First-principles data

formula & space group & system & method & V_LDA [Å^3/atom] & LDA formation energy [eV atom⁻¹] \\
\hline
Os3CuAl6 & P4/mmm & compare: mixture & DFT-LDA & 13.25 & -0.478 \\
Be₂B₆O₁₁ & P-1 & compare: mixture & DFT-LDA & 6.94 & -2.817 \\
NiTh₄N₄ & I4/mmm & compare: mixture & DFT-LDA & 15.92 & -1.659 \\
Fr₄SrCdPo₄ & I222 & compare: mixture & DFT-LDA & 48.69 & -0.871 \\